r2SCAN+D3(BJ) run on 1T-TiTe2, biaxially strained by -2.4% in the (0001) plane finished: perpendicular strain ε⊥ along the (0001) normal = 2.285 %
rev-vdW-DF2 run on Cu3Fe3SSe5 [P3m1], biaxially strained by +3% in the (0001) plane finished: perpendicular strain ε⊥ along the (0001) normal = -2.472 %
DFT (PBEsol) run on InGa4YN6 [P3m1], biaxially strained by -0.5% in the (0001) plane finished: perpendicular strain ε⊥ along the (0001) normal = 0.304 %
DFT (PBEsol) run on ordered Ga0.5Al0.5N [R-3m], biaxially strained by +1% in the (0001) plane finished: perpendicular strain ε⊥ along the (0001) normal = -0.259 %
DFT (r2SCAN) run on Lu2YSc3O9 [P3m1], biaxially strained by +3% in the (0001) plane finished: perpendicular strain ε⊥ along the (0001) normal = -3.449 %
DFT (PBEsol) run on MgGeN2 [P3m1], -2% biaxial strain in the (0001) plane finished: perpendicular strain ε⊥ along the (0001) normal = 0.953 %
rVV10 run on PbGeSe3 [P3m1], biaxially strained by -1.5% in the (0001) plane finished: perpendicular strain ε⊥ along the (0001) normal = 1.984 %
DFT-LDA run on ScN [P63/mmc], biaxially strained by -0.75% in the (0001) plane finished: perpendicular strain ε⊥ along the (0001) normal = 0.345 %
DFT (PBE) run on In2CTe [R3m], biaxially strained by +1% in the (0001) plane finished: perpendicular strain ε⊥ along the (0001) normal = -0.497 %
DFT (PBEsol) run on MnFe2Ni9 [P-3m1], biaxially strained by +1.5% in the (0001) plane finished: perpendicular strain ε⊥ along the (0001) normal = -0.836 %
rev-vdW-DF2 run on Sn2S3O12 [R-3], biaxially strained by -2% in the (0001) plane finished: perpendicular strain ε⊥ along the (0001) normal = 6.731 %
PBE+D3(BJ) run on TaMoSSe3 [P3m1], -1% biaxial strain in the (0001) plane finished: perpendicular strain ε⊥ along the (0001) normal = 0.258 %